DFT results

[DFT (PBEsol)] La8Ge5Te in I-4, wavelength: 633, thickness: 10: colour coordinate b* = 1, metric chroma (C*) = 1, flat-surface solar absorptance = 49 %, T_vis (daylight, 10 nm thick film) = 27 %, spectral width of the hyperbolic region = 0.00 eV, reflectivity difference ΔR between polarisations at λ = 633 nm = 3 points
[DFT (PBEsol)] Sr2Au3As in Fmmm, wavelength: 1550, thickness: 10: colour coordinate b* = 10, metric chroma (C*) = 10, flat-surface solar absorptance = 48 %, T_vis (daylight, 10 nm thick film) = 35 %, spectral width of the hyperbolic region = 0.00 eV, reflectivity difference ΔR between polarisations at λ = 1550 nm = 30 points
[DFT (PBEsol)] Sc2Sn5 in Pmmn, wavelength: 633, thickness: 10: colour coordinate b* = 1, metric chroma (C*) = 2, flat-surface solar absorptance = 32 %, T_vis (daylight, 10 nm thick film) = 18 %, spectral width of the hyperbolic region = 0.00 eV, reflectivity difference ΔR between polarisations at λ = 633 nm = 7 points
[DFT (PBEsol)] Tb2Co3Ge5 in Ibam, wavelength: 633, thickness: 10: colour coordinate b* = 0.0, metric chroma (C*) = 2, flat-surface solar absorptance = 49 %, T_vis (daylight, 10 nm thick film) = 24 %, spectral width of the hyperbolic region = 0.00 eV, reflectivity difference ΔR between polarisations at λ = 633 nm = 5 points
[DFT (PBEsol)] MnP-type nickel monosilicide, wavelength: 555, thickness: 10: colour coordinate b* = 6, metric chroma (C*) = 6, flat-surface solar absorptance = 46 %, T_vis (daylight, 10 nm thick film) = 21.4 %, spectral width of the hyperbolic region = 0.00 eV, reflectivity difference ΔR between polarisations at λ = 555 nm = 3 points
[DFT (PBEsol)] LaAu3In4 in P4/mmm, wavelength: 300, thickness: 10: colour coordinate b* = -2, metric chroma (C*) = 2, flat-surface solar absorptance = 33 %, T_vis (daylight, 10 nm thick film) = 18 %, spectral width of the hyperbolic region = 0.00 eV, reflectivity difference ΔR between polarisations at λ = 300 nm = 1 points
[DFT (r2SCAN)] Fe8Al3 in R-3m, wavelength: 633, thickness: 10: colour coordinate b* = 8, metric chroma (C*) = 8, flat-surface solar absorptance = 38 %, T_vis (daylight, 10 nm thick film) = 26 %, spectral width of the hyperbolic region = 0.00 eV, reflectivity difference ΔR between polarisations at λ = 633 nm = 2 points
[DFT (PBEsol)] Mo2S3 (molybdenum sesquisulfide) in P2_1/m, wavelength: 555, thickness: 200: colour coordinate b* = 3, metric chroma (C*) = 4, flat-surface solar absorptance = 54 %, T_vis (daylight, 200 nm thick film) = 0.00 %, spectral width of the hyperbolic region = 0.21 eV, reflectivity difference ΔR between polarisations at λ = 555 nm = 2 points
[DFT (PBEsol)] LiSr3Tl in Cmcm, wavelength: 555, thickness: 200: colour coordinate b* = 0.0, metric chroma (C*) = 2, flat-surface solar absorptance = 41 %, T_vis (daylight, 200 nm thick film) = 0.00 %, spectral width of the hyperbolic region = 0.00 eV, reflectivity difference ΔR between polarisations at λ = 555 nm = 5 points
[DFT (r2SCAN)] Pt2InGa in Pmmn, wavelength: 920, thickness: 10: colour coordinate b* = 2, metric chroma (C*) = 2, flat-surface solar absorptance = 38 %, T_vis (daylight, 10 nm thick film) = 29 %, spectral width of the hyperbolic region = 0.00 eV, reflectivity difference ΔR between polarisations at λ = 920 nm = 30 points
[DFT (PBEsol)] Ho5Tl2Sb2 in Cmce, wavelength: 633, thickness: 10: colour coordinate b* = 0.0, metric chroma (C*) = 0.0, flat-surface solar absorptance = 51 %, T_vis (daylight, 10 nm thick film) = 33 %, spectral width of the hyperbolic region = 0.00 eV, reflectivity difference ΔR between polarisations at λ = 633 nm = 7 points
[DFT (PBEsol)] HfTaN in P4/nmm, wavelength: 555, thickness: 200: colour coordinate b* = 13, metric chroma (C*) = 13, flat-surface solar absorptance = 39 %, T_vis (daylight, 200 nm thick film) = 0.00 %, spectral width of the hyperbolic region = 0.00 eV, reflectivity difference ΔR between polarisations at λ = 555 nm = 5 points
[r2SCAN+rVV10] Pt2In3 in P-3m1, wavelength: 633, thickness: 10: colour coordinate b* = 3, metric chroma (C*) = 4, flat-surface solar absorptance = 43 %, T_vis (daylight, 10 nm thick film) = 21 %, spectral width of the hyperbolic region = 0.00 eV, reflectivity difference ΔR between polarisations at λ = 633 nm = 5 points
[DFT (r2SCAN)] Pt2AgGa in P4/mmm, wavelength: 633, thickness: 10: colour coordinate b* = 7, metric chroma (C*) = 7, flat-surface solar absorptance = 35 %, T_vis (daylight, 10 nm thick film) = 28 %, spectral width of the hyperbolic region = 0.00 eV, reflectivity difference ΔR between polarisations at λ = 633 nm = 18 points
[r2SCAN+rVV10] Ca3Ni2Sn7 in Cmmm, wavelength: 2000, thickness: 10: colour coordinate b* = -6, metric chroma (C*) = 7, flat-surface solar absorptance = 38 %, T_vis (daylight, 10 nm thick film) = 27 %, spectral width of the hyperbolic region = 0.00 eV, reflectivity difference ΔR between polarisations at λ = 2000 nm = 14 points
[DFT (PBEsol)] CaRhBi2 in P4/nmm, wavelength: 633, thickness: 10: colour coordinate b* = 13, metric chroma (C*) = 14, flat-surface solar absorptance = 32 %, T_vis (daylight, 10 nm thick film) = 37 %, spectral width of the hyperbolic region = 0.15 eV, reflectivity difference ΔR between polarisations at λ = 633 nm = 16 points
[DFT (PBEsol)] Ag3O in P-31m, wavelength: 633, thickness: 10: colour coordinate b* = 1, metric chroma (C*) = 5, flat-surface solar absorptance = 57 %, T_vis (daylight, 10 nm thick film) = 28 %, spectral width of the hyperbolic region = 0.00 eV, reflectivity difference ΔR between polarisations at λ = 633 nm = 4 points
[DFT (PBEsol)] Ca3Zn in Cmcm, wavelength: 555, thickness: 10: colour coordinate b* = 5, metric chroma (C*) = 5, flat-surface solar absorptance = 27 %, T_vis (daylight, 10 nm thick film) = 56.2 %, spectral width of the hyperbolic region = 0.00 eV, reflectivity difference ΔR between polarisations at λ = 555 nm = 10 points
[DFT (r2SCAN)] V5GaC2 in Immm, wavelength: 633, thickness: 10: colour coordinate b* = 1, metric chroma (C*) = 2, flat-surface solar absorptance = 42 %, T_vis (daylight, 10 nm thick film) = 21 %, spectral width of the hyperbolic region = 0.00 eV, reflectivity difference ΔR between polarisations at λ = 633 nm = 10 points
[DFT (PBEsol)] Sr2SnBi2 in Immm, wavelength: 1550, thickness: 10: colour coordinate b* = 0.0, metric chroma (C*) = 1, flat-surface solar absorptance = 47 %, T_vis (daylight, 10 nm thick film) = 27 %, spectral width of the hyperbolic region = 0.57 eV, reflectivity difference ΔR between polarisations at λ = 1550 nm = 51 points
[DFT (PBEsol)] TiW in Cmmm, wavelength: 555, thickness: 200: colour coordinate b* = 3, metric chroma (C*) = 5, flat-surface solar absorptance = 35 %, T_vis (daylight, 200 nm thick film) = 0.00 %, spectral width of the hyperbolic region = 0.00 eV, reflectivity difference ΔR between polarisations at λ = 555 nm = 5 points
[DFT (r2SCAN)] Zr4Pd2N in Fd-3m, wavelength: 633, thickness: 10: colour coordinate b* = 3, metric chroma (C*) = 8, flat-surface solar absorptance = 47 %, T_vis (daylight, 10 nm thick film) = 34 %, spectral width of the hyperbolic region = 0.00 eV, reflectivity difference ΔR between polarisations at λ = 633 nm = 0 points
[DFT (PBEsol)] SrZr4Te8 in C2/m, wavelength: 555, thickness: 200: colour coordinate b* = -4, metric chroma (C*) = 5, flat-surface solar absorptance = 63 %, T_vis (daylight, 200 nm thick film) = 3 %, spectral width of the hyperbolic region = 0.25 eV, reflectivity difference ΔR between polarisations at λ = 555 nm = 9 points